{"compound": "TiSSe", "space_group": "P3m1, trigonal", "method": "r2SCAN", "DOS near EF (about ±0.4 eV) [states/eV per atom]": 0.218}
{"compound": "γ-LiAlO2 (001) surface", "system": "7.8 Å thick", "method": "PBEsol", "specific surface energy [J m⁻²]": 1.70}
{"compound": "NiFe (001) surface", "space_group": "P2/m, monoclinic", "system": "6.2 Å thick", "method": "PBE", "net magnetic moment μ [μB per atom]": 1.73}
{"compound": "InAl3AsBi3 (010) surface", "space_group": "Cm, monoclinic", "system": "6.6 Å thick", "method": "r2SCAN+rVV10", "calculated bandgap [eV]": 0.00}
{"compound": "KTlCl2 (10-10) surface", "space_group": "P-3m1, trigonal", "system": "7.5 Å thick", "method": "HSE06@PBE", "calculated bandgap [eV]": 4.64}
{"compound": "KTiPBr (11-20) surface", "space_group": "R3m, rhombohedral", "system": "5.7 Å thick", "method": "PBEsol", "remark": "doubtful: the cells may differ in a second way, such as a distortion that only some of them made, so their differences needn't come from the stated change", "net magnetic moment μ [μB per atom]": 0.08}
{"compound": "CsAuBr3 perovskite (100) surface", "space_group": "I4/mmm, tetragonal", "system": "15.9 Å thick", "method": "PET-OMat-S (machine-learned potential)", "specific surface energy [J m⁻²]": 0.06}
{"compound": "ordered Mg0.25Zn0.75O", "space_group": "Amm2, orthorhombic", "method": "PBEsol+D3", "CBM effective mass [m_0]": 0.22}